Calculated properties

We ran WC on BaAg2SiSe2Te2 (Fmm2) (remark: doubtful: the gap is so narrow that the bands may be inverted) and found that its orientationally averaged effective hole mass (harmonic average) is 0.389 m_e.
We ran DFT-PBEsol on Ca3MgZn2N2As2 (Pm) and found that its orientationally averaged effective hole mass (harmonic average) is 0.150 m_e and its median energy of optical excitations is 3.583 eV.
When CoGaO3 (P63/mmc) is calculated with SCAN, the orientationally averaged effective hole mass (harmonic average) is 4.917 m_e.
We ran DFT-r2SCAN on Sr6AsP2At3 (C2/m) (+1% axial strain in the [100] direction) (remark: doubtful) and found that its orientationally averaged effective hole mass (harmonic average) is 0.835 m_e.